Computed values

Formula	Case	Functional	Remark	Result
low-density amorphous InGaZnO$_{4}$ (5.53 g/cm³)	Ga atom (neighbours O at 1.81, 1.84 and 1.89 Å; H at 1.63 Å; nearest metal Ga at 2.99 Å; 1.63 Å from the defect) at an O vacancy holding one H (charge +1; as H on metal; the missing O was bonded to 1 In, 1 Ga and 1 Zn; nearest metals Ga at 1.7 Å, Zn at 2.0 Å, In at 2.3 Å, Ga at 2.8 Å and Ga at 3.3 Å)	r2SCAN ΔSCF	not checked against measurements; a learned potential made the glass; includes a lasting rearrangement of the glass; without the cell's charged background, about 0.2 eV higher per unit of positive charge	core-electron binding energy shift ΔCEBE of Ga 2p from the Ga mean in the defect-free film 0.86 eV
zinc-blende GaP	P vacancy defect (Vac$_{\mathrm{P}}$), charge +1, atom: Ga with 3 P at 2.31 Å, 2.7 Å from the defect	HSE06 ΔSCF on r2SCAN geometries	such values missed their lab check, which had only other elements	Ga 2p core-level binding energy shift from the defect-free crystal 0.78 eV